With rev-vdW-DF2, we obtain for N2H4 adsorbed on Ir(111) precovered with 7.8 F per nm² (1.03 nm² cell) a net Bader charge on the adsorbate of 0.58 e, a work function change on adsorption of -1.15 eV and a highest harmonic wavenumber of the adsorbate of 3329 cm-1.

With r²SCAN+rVV10, we obtain for Si(nPr)Cl3 adsorbed on Ru(0001), with a full layer of H in fcc hollows (intact molecule, surface coverage 0.99 nm^-2) a net Bader charge on the adsorbate of -0.03 e and a work function change on adsorption of 0.06 eV.

Calculations on SiH2(NMe2)2 adsorbed on Si(100)-(2×1), with one Cl on each dimer atom (intact molecule, surface coverage 0.85 nm^-2) with r²SCAN+rVV10 yield a net Bader charge on the adsorbate of 0.01 e and a vacuum level shift on adsorption of 0.21 eV.

Calculations on CH3C(CH)N on Al-terminated Al3Ta(110) with rev-vdW-DF2 yield a net Bader charge on the adsorbate of -2.35 e, a work function change on adsorption (one adsorbate per 1.4 nm²) of -0.28 eV and a highest harmonic wavenumber of the adsorbate of 3043 cm-1.

Calculations on atomic Cl on hydroxylated m-ZrO2(001) (7.5 bridging OH/nm²) (areal density of adsorbates: 0.93 nm⁻²) with r²SCAN+rVV10 yield a net Bader charge on the adsorbate of -0.45 e, a vacuum level shift on adsorption of 0.20 eV and a magnitude of the adsorbate's Hirshfeld spin moment of 0.38 μB.

Calculations on Ti(NH)Br3 adsorbed on N/Ti-terminated TiN(100) with rev-vdW-DF2 yield a net Bader charge on the adsorbate of -1.02 e, a work function change on adsorption (one adsorbate per 1.07 nm²) of 1.18 eV and a highest harmonic wavenumber of the adsorbate of 3403 cm-1.

With r²SCAN+rVV10, we obtain for GaCl3 on hydroxylated α-cristobalite SiO2(101) with 4.9 Q3 silanols per nm² (intact molecule, surface coverage 0.61 nm^-2) a net Bader charge on the adsorbate of -0.05 e and a vacuum level shift on adsorption of 0.46 eV.

Calculations on BCl adsorbed on Mo(110) with an B precoverage of 23.2 nm⁻² (cell cross-section 1.12 nm^2) with rev-vdW-DF2 yield a net Bader charge on the adsorbate of 0.25 e, a work function change on adsorption of 0.06 eV and a highest harmonic wavenumber of the adsorbate of 753 cm-1.

With rev-vdW-DF2, we obtain for Al(acac) adsorbed on Cu(111) (acac: acetylacetonate) a net Bader charge on the adsorbate of 0.86 e, a work function change on adsorption (one adsorbate per 0.9 nm²) of -1.46 eV and a highest harmonic wavenumber of the adsorbate of 3119 cm-1.

Calculations on Ni(dmap) adsorbed on Al/Ni-terminated NiAl(110) (dmap: 1-dimethylamino-2-propoxide) with rev-vdW-DF2 yield a net Bader charge on the adsorbate of -0.92 e, a work function change on adsorption (one adsorbate per 0.94 nm²) of -1.47 eV and a highest harmonic wavenumber of the adsorbate of 3039 cm-1.

With r²SCAN+rVV10, we obtain for AlMe3 adsorbed on bare rutile TiO2(110) (intact molecule, surface coverage 0.87 nm^-2) (remark: partly dissociated, with a bond stretched by over 18%; at best metastable, as a reacted form is lower in r2SCAN+rVV10) a net Bader charge on the adsorbate of 0.35 e and a vacuum level shift on adsorption of -0.16 eV.

Calculations on MoF6/Rh(111), clean surface (intact molecule, surface coverage 1.01 nm^-2) with r²SCAN+rVV10 yield a net Bader charge on the adsorbate of -1.07 e and a work function change on adsorption of 1.13 eV.

With r²SCAN+rVV10, we obtain for CO on an initially clean (010) face of NiSi, orthorhombic Pnma cell, shortest axis b (intact molecule, surface coverage 0.89 nm^-2) (remark: the thin slab distorts; the surface is metastable, as it has a lower form) a net Bader charge on the adsorbate of -0.19 e and a work function change on adsorption of 0.04 eV.

Calculations on acetic acid adsorbed on 4H-SiC(0001), with one OH on each top Si atom (intact molecule, surface coverage 1.02 nm^-2) with r²SCAN+rVV10 (remark: an idealized termination) yield a net Bader charge on the adsorbate of -0.01 e and a vacuum level shift on adsorption of -0.26 eV.

With r²SCAN+rVV10, we obtain for atomic N adsorbed on bare wurtzite ZnO(10-10) (coverage 0.75 per nm²) (remark: a bond of the surface opens) a net Bader charge on the adsorbate of -0.61 e, a vacuum level shift on adsorption of 0.04 eV and a magnitude of the adsorbate's Hirshfeld spin moment of 0.37 μB.

Calculations on adsorbed cyclo[CH(SiCl)CHCHCHCH] on the Ni-terminated δ-Ni2Si(100) surface (axes b < a < c) with rev-vdW-DF2 (remark: some starts fell apart, so it may be short-lived) yield a net Bader charge on the adsorbate of -0.10 e, a work function change on adsorption (one adsorbate per 1.05 nm²) of -0.31 eV and a highest harmonic wavenumber of the adsorbate of 3095 cm-1.

With rev-vdW-DF2, we obtain for Ru(chd) adsorbed on Ru/Si-terminated CsCl-type RuSi(110) (chd: 1,3-cyclohexadiene) a net Bader charge on the adsorbate of -0.20 e, a work function change on adsorption (one adsorbate per 0.97 nm²) of -0.92 eV and a highest harmonic wavenumber of the adsorbate of 3089 cm-1.

Calculations on Co(EtCp) adsorbed on Co(0001) with rev-vdW-DF2 yield a net Bader charge on the adsorbate of 0.08 e, a work function change on adsorption (one adsorbate per 0.85 nm²) of -0.95 eV and a highest harmonic wavenumber of the adsorbate of 3151 cm-1.

Calculations on CCN(ads) on Al-terminated CuAl2(001), θ phase with rev-vdW-DF2 yield a net Bader charge on the adsorbate of -2.45 e, a work function change on adsorption (one adsorbate per 1.46 nm²) of 0.26 eV and a highest harmonic wavenumber of the adsorbate of 1890 cm-1.

Calculations on Hf(OtBu)4 adsorbed on hydroxylated monoclinic HfO2(-111), with 2.3 terminal OH and 2.3 bridging OH per nm² (coverage 0.57 per nm², intact) with r²SCAN+rVV10 yield a net Bader charge on the adsorbate of 0.04 e and a vacuum level shift on adsorption of -0.67 eV.

Calculations on HfCl4 adsorbed on Si0.5Ge0.5(100), with OH on each dimer's Si and H on its Ge, on alternate sides of the row (coverage 0.82 per nm², intact) with r²SCAN+rVV10 (remark: one random arrangement of the alloy) yield a net Bader charge on the adsorbate of -0.06 e and a vacuum level shift on adsorption of 0.78 eV.

With rev-vdW-DF2, we obtain for MoO2Cl2 adsorbed on Si-terminated tetragonal MoSi2(112) precovered with 19.4 Mo per nm² (1.24 nm² cell) (remark: the surface itself rearranges; an adsorbed state may be short-lived; it may split as it lands) a net Bader charge on the adsorbate of -2.25 e, a work function change on adsorption of 0.55 eV and a highest harmonic wavenumber of the adsorbate of 549 cm-1.